{"compound": "4H-SiC", "system": "complex formed by a beryllium substitutional on silicon and a gallium substitutional on silicon, 4H, charge state 0, S = 1/2, hh configuration on the Si sublattice, approx. C1 symmetry", "method": "HSE", "remark": "not fully relaxed; probably depends on the cell's size", "net spin on all the Be atoms [electrons]": 0.03, "net spin on all the C atoms [electrons]": 0.95, "net spin on all the Ga atoms [electrons]": 0.00, "net spin on all the Si atoms [electrons]": 0.02}